monoclinic ordered W0.6Mo0.4N (space group Cm), neutral Mo monovacancy (VMo) (site 1 of 2), 30-atom cell, chemical potentials of the pure elements
functional: PET-MAD-S 1.6 (machine-learned potential)
E_form: -1.60 eV

GaAs
functional: DFT-PBEsol
calculated Eg: 0.38 eV
observed: band gap 1.43 eV (sphalerite, at Γ)